Computed values

| Compound | Space group | Theory | Remark | Piezoelectric polarisation per unit strain, e14 [C/m2] | Piezoelectric polarisation per unit strain, e16 [C/m2] | Piezoelectric polarisation per unit strain, e21 [C/m2] | Piezoelectric polarisation per unit strain, e22 [C/m2] | Piezoelectric polarisation per unit strain, e23 [C/m2] | Piezoelectric polarisation per unit strain, e25 [C/m2] |
|---|---|---|---|---|---|---|---|---|---|
| CaSb2F12 | C2 | r²SCAN+rVV10 and r²SCAN | signs depend on the cell's orientation | 0.06 | 0.08 | 0.08 | -0.08 | -0.01 | -0.08 |